MgBeSi2As4 in I-4, -1% biaxial strain in the (001) plane by PBEsol (remark: doubtful) -> mean electron mass 0.40 m_e
Cs2PbTe2 in Ibam, +2.4% biaxial strain in the (001) plane, other dimensions held by PBEsol+D3(BJ) -> theoretical smallest direct gap 1.647 eV
monoclinic Mg₂HgC₃N₆ in C2/m, monoclinic by HSE06 -> theoretical smallest direct gap 3.003 eV
monoclinic AlBPSb in Pm, monoclinic, ε_biax = -1% in the (001) plane by r2SCAN -> longest distance from B to its first shell of neighbours 2.299 Å, strain normal to the (001) plane 0.545 %
trigonal RbTlHg₂Sb₂ in P3̄m1, trigonal by r2SCAN -> volume 34.8 Å³/atom
tetragonal Sn₃Ge₃Se₅Te in P4mm, tetragonal, ε_biax = -1.6% in the (001) plane by HSE06 -> strain normal to the (001) plane 0.366 %
tetragonal Tl₂TaSBr₅ in I4mm, tetragonal by CAM-B3LYP -> theoretical band gap 5.62 eV
monoclinic MgGaSiN₃ in Cc, monoclinic, ε_biax = +1% in the (001) plane by PBEsol -> hole mass (harmonic mean over directions) 1.307 m_e, energy relative to the unstrained cell 2.528 meV/atom, mean in-plane stress, positive in tension 3.810 GPa
Cd2OSe in I-42d, at 8 GPa by HSE06 -> density 6.658 g/cm³, mean distance to the nearest neighbour 2.263 Å, shortest distance from O to its first shell of neighbours 2.157 Å, longest distance from O to its first shell of neighbours 2.157 Å, change in volume -8.532 %
Ti2VSi2 in P4/mbm by SCAN+rVV10 -> density of states within about 0.2 eV of the Fermi level 0.500 states/eV per atom
orthorhombic Cr₆FeCoB₄ in Amm2, orthorhombic, ε_biax = -0.8% in the (001) plane by PET-OMat-S (machine-learned potential) -> energy relative to the unstrained cell 1.749 meV/atom, mean in-plane stress, positive in tension -3.971 GPa
TaCo5 in P-62m by PBEsol -> net moment 0.68 μB/atom
monoclinic Cu₂Sn₃GeTe₆ in C2/m, monoclinic by LDA -> density of states within about 0.4 eV of the Fermi level 0.385 states/eV per atom
orthorhombic Cr₃Fe₅ in Cmmm, orthorhombic by revTPSS (remark: doubtful) -> density of states within about 0.2 eV of the Fermi level 0.980 states/eV per atom, spin polarisation near the Fermi level -22.47 %, largest spin moment on one atom 1.400 μB
monoclinic Pb₂Zr₃O₈ in C2/m, monoclinic by PBEsol -> hole mass (harmonic mean over directions) 0.785 m_e
CsNa2SbSe4 in I-42m by PBEsol -> lowest optical phonon at the zone centre (negative if imaginary) 31.35 cm⁻¹, mean electronic relative permittivity 4.722, long-wavelength refractive index (mean over directions) 2.173